{"compound": "1T-stannic selenide", "method": "rSCAN", "remark": "doubtful: it includes the strain energy of another functional's geometry", "total energy with respect to the I4/mcm structure [meV per atom]": -215.5}
{"compound": "tetragonal iron digermanide", "space_group": "#136", "method": "r2SCAN", "total energy with respect to the I4/mcm structure [meV per atom]": 53.14}